Hg2In(1 0 0) slab (I4/mmm), 3.7 Å film by PBEsol → density of states N(E) averaged over approximately EF ± 0.2 eV 0.562 states/eV per atom